Calculated properties

According to r2SCAN+rVV10//rev-vdW-DF2, BH2OC(CH3)(CHC(CH3)(O)) adsorbed on Mo(110) (remark: the same calculation in rev-vdW-DF2 missed its lab check on binding energies) has a Gibbs adsorption energy within the harmonic approximation at 200 °C and 10 Pa of -2.43 eV, a Gibbs adsorption energy within the harmonic approximation at 300 °C and 10 Pa of -2.10 eV and a Gibbs adsorption energy within the harmonic approximation at 400 °C and 10 Pa of -1.78 eV.